According to DFT-r2SCAN, the KZn2(BO3)Br2 (0001) surface (R32) has a valence band maximum below the vacuum level of 6.52 eV.